Simulation summary

When Ti4Co3CaO12 (#204) is calculated with r²SCAN+U, the formation energy is -2.71 eV/atom.
We ran r2SCAN on Nb3NiBiPb3O13 (#7) and found that its formation energy is -2.12 eV/atom.